Calculated properties

We ran DFT-HSE06 on CaIr4Si2 in P4_2/mnm, tetragonal and found that its average DOS within approximately ±0.4 eV of the Fermi level is 0.366 states/eV per atom.

When Y2BiO2 in Fmmm, orthorhombic is calculated with optB88-vdW (remark: doubtful), the average DOS within approximately ±0.4 eV of the Fermi level is 0.142 states/eV per atom.